Crystal & Symmetry & Theory & a-axis length [Å] & c-axis lattice parameter [Å] & D$_{calc}$ [g/cm^3] & Average distance from each atom to its closest neighbor [Å] & Minimum distance from Bi to its nearest neighbors [Å] & Longest Bi bond length in the first coordination shell [Å] \\
\hline
Pd2Cu2InSnBi2 & P3m1 & r²SCAN & 4.216 & 10.74 & 9.954 & 2.689 & 2.762 & 2.833 \\